Simulation summary

With r²SCAN+D3(BJ), we obtain for a V_O× center (3-fold site) in clinopyroxene NaInGe2O6 (40-atom cell, from the pure elements) a defect formation energy of 3.57 eV.
Calculations on a V_Cu× center (site 3 of 5) in tetragonal ordered Cu7In0.5Ga0.5 (P4/mmm, tetragonal) (32-atom cell, from the pure elements) with rMS-RPBEl (remark: doubtful: it includes the strain energy of another functional's geometry) yield a defect formation energy of 0.55 eV.
With GGA-PBEsol, we obtain for a Mn_Ru center in cubic RuFeRhGa (F-43m, cubic) (1 in 8) a substitution energy of 0.49 eV.
Calculations on an orthorhombic Ti4Ni2P3(010) slab (Amm2, orthorhombic) (21.4 Å film) with GGA-PBEsol yield a density of states within about 0.2 eV of the Fermi level of 0.598 states/eV per atom.
With SCAN+rVV10, we obtain for Mo substituting for Pt in PtCu3 (Pm-3m) (1 in 8) a density of states within about 0.4 eV of the Fermi level of 0.504 states/eV per atom.
Calculations on a rhombohedral Sr2PdAl(11-20) slab (R3m, rhombohedral) (8.7 Å film) with GGA-PBEsol yield a work function of 3.05 eV.
Calculations on tetragonal TiRhCoIn (I-4m2, tetragonal) with GGA-PBEsol yield a density of states within about 0.4 eV of the Fermi level of 0.630 states/eV per atom and a largest spin moment on one atom of 1.046 μB.
With r²SCAN, we obtain for a tetragonal BaIn4Ge2(001) slab (P42/mnm, tetragonal) (11.2 Å film) a surface energy of 0.42 J/m².